crystal & space group & case & method & remark & E$_{vac}$ − E$_{VBM}$ [eV] \\
\hline
In$_{4}$Sn$_{3}$O$_{12}$ & P1 & (20$\bar{1}$) facet, outermost layer 2 O, subsurface 2 O and O, from the bulk band edges & hybrid DFT (HSE06) & - & 8.2 \\
PbTe$_{2}$ & Pa$\bar{3}$ & (100) facet, outermost layer Te, subsurface Pb, from the bulk band edges & hybrid DFT (HSE06) & - & 4.3 \\
ordered Hf$_{0.75}$Ti$_{0.25}$O$_{2}$ & P$\bar{1}$ & (010) facet, outermost layer 2 O, subsurface O, from the bulk band edges & DFT (r2SCAN) & - & 7.7 \\
ordered BaZr$_{0.5}$Ti$_{0.5}$O$_{3}$ & Fm$\bar{3}$m & (100) facet, outermost layer Ba$_{2}$O$_{2}$, subsurface ZrTiO$_{4}$, from the bulk band edges & DFT (r2SCAN) & - & 3.5 \\
AgCuGa$_{2}$O$_{4}$ & P$\bar{6}$m2 & (10$\bar{1}$1) facet, outermost layer a half layer of Ga, subsurface O, from the bulk band edges & DFT (r2SCAN) & - & 4.3 \\
Ho$_{3}$GaS$_{6}$ & Cmc2$_{1}$ & (010) facet, outermost layer 2 S, subsurface S, from the bulk band edges & DFT (r2SCAN) & 4f levels left out & 7.2 \\
PbZr$_{3}$O$_{7}$ & P2$_{1}$/m & (100) facet, outermost layer O, subsurface ZrO, from the bulk band edges & hybrid DFT (HSE06) & - & 6.4 \\
Pb$_{6}$O$_{4}$(BO$_{3}$)(NO$_{3}$) & Pmmn & (001) facet, outermost layer 2 O, subsurface N, from the bulk band edges & r2SCAN+rVV10 & - & 5.8 \\
CaLaFe2O6 & Pmn21 & (100) surface, ending in 2 O over 2 Fe, from the bulk band edges & DFT (r2SCAN) & - & 5.3 \\
LaNiO2(O2) & P-1 & (011) surface, ending in O over O, from the bulk band edges & hybrid DFT (HSE06) & - & 7.6 \\
SrTiSi3O9 & P-6c2 & (11-20) surface, ending in O over half a plane of Si2O6, Si and 2 O, from the bulk band edges & DFT (r2SCAN) & - & 9.7 \\
NiV$_{2}$O$_{6}$ & C2/c & (110) facet, outermost layer O (out of VO$_{2}$), subsurface VO (out of VO$_{2}$) and O, from the bulk band edges & r2SCAN+U & - & 8.8 \\
Sr$_{3}$MoN$_{4}$ & C2/c & (100) facet, outermost layer N, subsurface N and Sr, from the bulk band edges & hybrid DFT (HSE06) & - & 4.9 \\
layered perovskite BaLa$_{2}$In$_{2}$O$_{7}$ & - & (101) facet, outermost layer LaO$_{2}$, subsurface InO, from the bulk band edges & hybrid DFT (HSE06) & - & 4.4 \\
Wadsley–Roth Nb$_{9}$O$_{21}$(PO$_{4}$) & I$\bar{4}$ & (120) facet, outermost layer O, subsurface O, O, O and O, from the bulk band edges & DFT (r2SCAN) & - & 8.2 \\
As$_{2}$Se$_{3}$ & C2/m & (100) facet, outermost layer Se, subsurface As, from the bulk band edges & hybrid DFT (HSE06) & - & 5.4 \\